crystal	symmetry	theory	result
Hg3BeS4	I-42m	BSE on r²SCAN	Be K-edge XLD 2.25 Mb; BSE depth of the lowest-energy Be K-edge XAS peak below the CBM -1.3 eV
trigonal Sr<sub>2</sub>TeBr<sub>2</sub>	P-3m1, no. 164	DFT-HSE06	calculated electronic band gap 3.75 eV